compound & system & theory & remark & lowest single-hop barrier (charge -1, H moves among the metals) [eV] \\
\hline
interstitial H in loosely packed, low-density amorphous InGaZnO$_4$ (5.53 g/cm³) & mean over the 5 sites having 1 In and 1 Zn as neighbours & HSE06 & a learned potential made the glass; not checked against measurements; in r2SCAN it would probably ionise first at some sites & 0.79 \\